Simulation summary

WS2 (6 layers) in stacking configuration AbA→BcB→CaC→AbA→CaC→BcB, bottom-up stacking notation, uppercase anions by HSE06 on r2SCAN+rVV10 geometries (remark: not checked against measurements) -> difference in mean electrostatic potential at the atomic sites (layer 2 minus layer 1, counted from the bottom) -41.7 mV, difference in mean electrostatic potential at the atomic sites (layer 3 minus layer 2, counted from the bottom) -49.3 mV, difference in mean electrostatic potential at the atomic sites (layer 4 minus layer 3, counted from the bottom) -49.3 mV, difference in mean electrostatic potential at the atomic sites (layer 5 minus layer 4, counted from the bottom) 48.9 mV, difference in mean electrostatic potential at the atomic sites (layer 6 minus layer 5, counted from the bottom) 41.7 mV